SiCl3CH2CHCH2* → SiCl2CH2CHCH2* + Cl* on the Si-terminated NiSi2(111) surface was studied in r2SCAN+rVV10//rev-vdW-DF2 (remark: the same calculation in rev-vdW-DF2 missed its lab check), where its E_TS − E_IS, with the adsorbed reactant as initial state equals 1.08 eV and its transition-state energy relative to the gas-phase reactant equals -0.24 eV.
the gas-phase reaction GaMe2(dmae) → GaMe2 + dmae (dmae: 2-dimethylaminoethoxo) was studied in ωB97M-V//PBE0-D3(BJ) (remark: not checked against measurements), where its bond dissociation enthalpy (BDE) at 298 K equals 459.8 kJ/mol, its ΔG_rxn at 298 K and 1 bar equals 397 kJ/mol, its ΔG_rxn at 500 K and 1 bar equals 354 kJ/mol and its ΔG_rxn at 700 K and 1 bar equals 313 kJ/mol.
an isolated pair of neutral Ti and W atoms (lowest electronic state found, head-on collision, by centre-of-mass energy) was studied in scalar-relativistic r2SCAN (remark: not checked against measurements; r2SCAN's free Ti atom has a configuration that isn't the lowest in CCSD(T); lacks spin-orbit coupling, which matters here), where its minimum approach distance at an energy of 1 eV equals 1.619 angstrom, its minimum approach distance at an energy of 3 eV equals 1.556 angstrom, its minimum approach distance at an energy of 10 eV equals 1.432 angstrom, its minimum approach distance at an energy of 30 eV equals 1.264 angstrom and its minimum approach distance at an energy of 100 eV equals 1.043 angstrom.
Within ωB97M-V/SMD//B3LYP-D4 with no outer waters, the aqueous conversion of [GaCl3(H2O)] (tetrahedral, singlet) to [GaCl3(H2O)2] (trigonal bipyramidal, singlet) (balanced by liquid water) (remark: not checked against measurements) is found to have a ΔG°(25 °C) of 6.8 kJ/mol.
Within r2SCAN+rVV10, initially bare wurtzite ZnO(10-10), after adsorbing 3.0 HCl per nm² (1.34 nm² cell) is found to have a mean Bader charge before modification of surface Zn bonded to 1 Cl of the added atoms of 1.24 e, an average Bader charge on surface Zn atoms with 1 added Cl, after surface modification of 1.27 e, an initial mean bond distance to back-bonded O neighbours, intact bonds, for surface Zn that takes up 1 added Cl of 1.888 angstrom and a mean bond distance from surface Zn carrying 1 added Cl to its back-bonded O neighbours, intact bonds, after modification of 1.974 angstrom.
Within transition-state theory on HSE06-D3(BJ)//r2SCAN+rVV10, the reaction GeH4 → GeH3* + H* (with the H going to the surface's O) on a-HfO2 (6.7 OH/nm²) (1.19 nm² cell, gas at 10 Pa) (remark: r2SCAN+rVV10 missed its lab check on sticking probabilities; a by-product's leaving isn't counted; one patch of a glass that a learned potential made; other bonds change too; the product can fall back, so it assumes a further step that takes 1 s; with estimated vibrations) is found to have a log10 of the net turnover frequency in s⁻¹ at 150 °C, neglecting competing reactions of -16.6, a log10 of the net turnover frequency in s⁻¹ at 250 °C, neglecting competing reactions of -16.0, a log10 of the net turnover frequency in s⁻¹ at 350 °C, neglecting competing reactions of -15.6 and a log10 of the net turnover frequency in s⁻¹ at 450 °C, neglecting competing reactions of -15.3.
Within DFT (LDA), wurtzite GaN doped with 33.3% Y on the cation sites ((0001) film at +1% biaxial strain, one quasi-random Ga32Y16N48 cell) (remark: not checked against measurements) is found to have a static relative permittivity ε_r normal to c at constant strain of 12.07 and a static dielectric constant along c at fixed strain of 16.19.
Within PBE0-D3(BJ)//ωB97X-D3(BJ), gaseous Mo(MeCp)(CO)⁻ (triplet, anion of: carbonyl(methylcyclopentadienyl)molybdenum) (remark: the singlet is spin-contaminated, so the true gap may differ much; a ground state's spin is unsure) is found to have a triplet-to-singlet electronic energy change of 0.04 eV.
the surface reaction CH3NC(CH3)O(ads) + O(ads) → CH3C(O)NCH2(ads) + OH(ads) on Ru(0001) was studied in r2SCAN+rVV10//rev-vdW-DF2 (remark: the same calculation in rev-vdW-DF2 missed its lab check), where its activation energy relative to the separately adsorbed reactants equals 1.50 eV.
An O atom (bonded to 1 In, 1 Ga and 1 Zn; 3.56 Å from the defect) at interstitial H (charge +1; as a hydroxyl; nearest metals Ga at 2.4 Å, Ga at 2.5 Å, In at 2.7 Å, Ga at 2.8 Å and In at 3.5 Å) in InGaZnO4 in a low-density amorphous state at 5.53 g/cm³ was studied in LAK on r2SCAN geometries (remark: such values missed their lab check; a learned potential made the glass), where its ¹⁷O quadrupole coupling constant (C_Q) equals 4.81 MHz.
the gas-phase dissociation Mo(CO)2(CNMe)⁻ → Mo(CO)2⁻ + CNMe (CNMe: methyl isocyanide) was studied in ωB97M-V//ωB97X-D3(BJ) (remark: not checked against measurements), where its D(0 K) equals 1.99 eV.
Within B2GP-PLYP-D3(BJ)//ωB97X-D3(BJ), the gas-phase ion-pair process e⁻ + Mo(PF3)3 → Mo(PF3)2⁺ + PF3⁻ + e⁻ (remark: not checked against measurements; a ground state's spin is unsure) is found to have a minimum energy thermochemically required for the reaction at 0 K of 10.22 eV.
TlCu4Se3 (space group P4/mmm) (r2SCAN structure) was studied in DFT (PBEsol), where its specific Sharvin conductance, (001) plane equals 0.116 ×10¹⁵ S/m², its specific Sharvin conductance, (100) plane equals 0.297 ×10¹⁵ S/m², its specific Sharvin conductance, (110) plane equals 0.295 ×10¹⁵ S/m², its specific Sharvin conductance, (101) plane equals 0.283 ×10¹⁵ S/m² and its specific Sharvin conductance, (111) plane equals 0.287 ×10¹⁵ S/m².
Within ωB97M-V//ωB97X-D3(BJ), bond scission in a free Zr(SiH3)Cl3 molecule to form ZrCl3 and SiH3 (remark: not checked against measurements) is found to have a BDE at 0 K of 2.34 eV.
Al(CH3O)Cl2 on Al-terminated Al3Ta(110) was studied in rev-vdW-DF2, where its ΔE_ZPE upon adsorption equals 0.02 eV, its net QTAIM charge on the adsorbate equals -0.94 e, its ΔΦ_ads at an area of 1.4 nm² per adsorbate equals 0.16 eV and its highest unscaled harmonic adsorbate frequency ω_max equals 3023 cm^-1.
gaseous ZrCl3(NHMe) (name: trichloro(methylamido)zirconium) was studied in binary-encounter-Bethe (BEB) theory on Hartree-Fock orbitals with an ωB97M-V threshold (remark: not checked against measurements; Hartree-Fock's electronic state may differ from DFT's), where its total electron ionization cross section at 10 eV equals 0.0305 Å², its total electron ionization cross section at 12 eV equals 0.289 Å², its total electron ionization cross section at 15 eV equals 1.89 Å², its total electron ionization cross section at 20 eV equals 6.11 Å², its total electron ionization cross section at 30 eV equals 11.8 Å² and its total electron ionization cross section at 50 eV equals 16.5 Å².
The reaction OH* + PhCOOH → C7H5O2* + H2O (PhCOOH = benzoic acid) on a-Al2O3 (7.2 OH/nm²) (1.11 nm² cell, gas at 10 Pa) was studied in transition-state theory on rev-vdW-DF2//r2SCAN+rVV10 (remark: this method missed its lab check on sticking probabilities; a lower path may exist; an unconfirmed saddle; includes a surface proton's move; one patch of a glass that a learned potential made; other bonds change too; the slab has a lower form; with estimated vibrations), where its log10 of the net turnover frequency in s⁻¹ at 150 °C, neglecting competing reactions equals 4.4, its log10 of the net turnover frequency in s⁻¹ at 250 °C, neglecting competing reactions equals 4.3, its log10 of the net turnover frequency in s⁻¹ at 350 °C, neglecting competing reactions equals 4.3 and its log10 of the net turnover frequency in s⁻¹ at 450 °C, neglecting competing reactions equals 4.2.
the Σ7 (321) symmetric tilt boundary about [-111] in CsCl-type NiAl with silicon in place of aluminum (1.09 solute atoms per nm²) was studied in r2SCAN + Landauer transport (remark: this method missed its lab check on pure metals' clean boundaries; may not be converged), where its excess specific resistance relative to the clean boundary equals 0.029 fΩ m², its AR equals 0.769 fΩ m², its electron reflection coefficient R (mean) equals 44.5 % and its Landauer G/A equals 0.5789 ×10¹⁵ S/m².
Within transition-state theory on optB88-vdW//r2SCAN+rVV10, bis(tert-butylimido)bis(dimethylamido)molybdenum adsorbed on a full inhibitor layer of bis(dimethylamino)dimethylsilane (bound by SiMe2(NMe2)2 → SiC4H12N* + C2H6N*; 1.3 per nm²) on bare W(110) (1.48 nm² cell, gas at 10 Pa) (remark: not checked against measurements; with estimated vibrations) is found to have a log10(equilibrium coverage) of the molecularly adsorbed species at 250 °C, as a fraction of sites and with reactions neglected of -7.2.
Within harmonic transition-state theory on optB88-vdW//rev-vdW-DF2, the reaction MoH2(EtCp)2* + H* → MoH2(EtCp)* + EtCpH* on Mo(110) (EtCpH: 1-ethylcyclopentadiene) (remark: the same calculation in rev-vdW-DF2 missed its lab check on barriers; a much lower path may exist; only an estimate, as no saddle converged) is found to have a log10 of the forward rate constant in s⁻¹ at 200 °C, per site at unit coverages of -11.5, a log10 of the forward rate constant in s⁻¹ at 300 °C, per site at unit coverages of -7.1, a log10 of the forward rate constant in s⁻¹ at 400 °C, per site at unit coverages of -4.1 and a log₁₀(k_−1/s⁻¹), reverse step, per site with θ = 1 for each reacting adsorbate, T = 300 °C of -4.0.
Within HSE06 ΔSCF on r2SCAN geometries, a Se–S defect pair (Se_{Si}–S_{Si}) in Si (charge +2, atom: Se with 3 Si at 2.40 to 2.41 Å, part of the defect) (remark: such values missed their lab check, which had only other elements; one k-point can split like atoms by about 0.3 eV; less sure, as charge may have moved towards the hole) is found to have a Se 3d BE shift referenced to the selenium-on-silicon defect with charge 0 of 0.58 eV.
A H–vacancy defect pair (H_{i}–V_{Si}) in zinc-blende Si0.5Ge0.5 (an ordered alloy, charge +1) was studied in DFT (r2SCAN) (remark: leaves out electrons in basins with no nucleus), where its Bader partial charge q on one germanium atom lying 2.0 Å from the defect center equals -0.03 e, its avg. Bader charge (3 Ge sites, 2.5 Å from defect center) equals -0.24 e, its avg. Bader charge (3 Si sites, 3.6 Å from defect center) equals 0.37 e, its avg. Bader charge (6 Si sites, 3.9 Å from defect center) equals 0.33 e and its avg. Bader charge (2 Si sites, 4.4 Å from defect center) equals 0.36 e.
S-for-Sc substitution at the CSL interface of Al3Sc(111) and WC-type TaN(0001) (N-terminated) (one solute atom per 0.87 nm², matched at 1:4 surface cells, rotated by 0°, TaN strained by -1.6% and -1.6%) was studied in DFT (PBEsol) (remark: the same calculation in r2SCAN missed its lab check; an idealized interface, with no sites tried inside the TaN; the conductor would break within itself first; the fracture surfaces are metastable), where its solute-induced change in the work of separation per solute atom in the Rice-Wang model, solute on the Al3Sc side after fracture (negative = embrittling) equals -0.85 eV.
the post-reaction complex in the gas-phase reaction of SiCl3(CH2CH2CH3) with Si(OCH3)(OSiH3)3 to give SiCl2(OCH3)(CH2CH2CH3) and SiCl(OSiH3)3 (singlet; second reactant: a molecular model of a methoxy group; surface modeled: silica) was studied in ωB97X-D3(BJ), where its distance between the Si and Cl atoms that become bonded in the reaction equals 2.05 angstrom and its bond order (Mayer) of the Si–Cl bond formed on going from reactants to products equals 1.11.
The 108 O atoms in amorphous indium gallium oxide with an atomic In:Ga ratio of 1:2 (defect-free, quenched sample 1) was studied in DFT (r2SCAN) (remark: such values missed their lab check; a learned potential made the glass), where its ¹⁷O C_Q magnitude averaged over all sites equals 4.32 MHz, its mean oxygen-17 quadrupolar coupling magnitude C_Q for the 76 atoms with 3 metal nearest neighbours equals 5.07 MHz and its mean oxygen-17 quadrupolar coupling magnitude C_Q for the 32 atoms with 4 metal nearest neighbours equals 2.55 MHz.
Within scalar-relativistic Hartree-Fock, an isolated As⁰–Sn⁰ atom pair (lowest electronic state found, head-on collision, by centre-of-mass energy) (remark: not checked against measurements) is found to have a minimum approach distance at an energy of 1000 eV of 0.657 angstrom and a minimum approach distance at an energy of 3000 eV of 0.4666 angstrom.
wurtzite Al0.67Sc0.33N with Hf on 12.5% of the cation sites and compensating vacancies on 4.17% of the cation sites (stress-free, one quasi-random Al24Sc16Hf6N48 cell) was studied in hybrid DFT (HSE06) (remark: the same calculation in r2SCAN+rVV10 missed its lab check; functionals disagree widely), where its thickness-extensional coupling factor squared, k_t² equals 29.8 %.
Within r2SCAN+rVV10, a substrate-free ZrO2 film with a thickness of 6 cation layers, cut parallel to the (001) plane of the polar Pca21 crystal (polar axis c, 1×2 cell, with 3 × (OH⁻ added on the positive face and H⁺ added on the negative face) per 53 Å² cell) (remark: not checked against measurements) is found to have an average bond length of 2-fold coordinated O at the negative polar surface of 2.00 angstrom, a mean Bader charge on O atoms coordinated to 2 cations on the negatively poled surface of -1.27 e, an average bond length of 3-fold coordinated O at the negative polar surface of 2.16 angstrom, a mean Bader charge on O atoms coordinated to 3 cations on the negatively poled surface of -1.33 e, an average bond length of 4-fold coordinated O at the negative polar surface of 2.19 angstrom and a mean Bader charge on O atoms coordinated to 4 cations on the negatively poled surface of -1.35 e.
an m-ZrO2 (-111) slab in vacuum (P21/c, 6 cation layers) (bare, doped with 1 Ge for Zr per 44 Å² cell, dopants in the second cation layer) was studied in LDA on r2SCAN+rVV10 geometries (remark: not checked against measurements), where its ΔE_sol(Ge) (rutile GeO2 in, monoclinic ZrO2 out) equals 1.027 eV per Ge and its vacuum-level step change ΔΔE_vac (doped minus undoped, dopant side minus opposite side) equals -0.08 eV.
The reaction SiMe2(tBu)(NMe2) → C8H20NSi* + H* (by C-H scission; SiMe2(tBu)(NMe2) = (tert-butyl)(dimethylamino)dimethylsilane) on Cu(111) (clean surface) (0.88 nm² cell) was studied in r2SCAN+rVV10, where its Bader charge of the reacting C atom at the transition state equals 0.55 e and its Bader charge of the reacting H atom at the transition state equals -0.28 e.
OH adsorbed on Al/Co-terminated CoAl(110) (0.91 nm² cell) was studied in r2SCAN+rVV10//rev-vdW-DF2 (remark: not checked against measurements; the surface itself rearranges; at best metastable in rev-vdW-DF2; the energy of spin polarization is rev-vdW-DF2's; the slab's lower magnetic state isn't used), where its E_f per adsorbate at 15.4 nm⁻² (average, referenced to H2O(g) and H2(g)) equals -0.87 eV.
gaseous SiH2(NsBu2)⁻ (singlet, anion of: (di-sec-butylamido)dihydridosilicon) was studied in ωB97X-D3(BJ), where its E_ZPE equals 7.269 eV.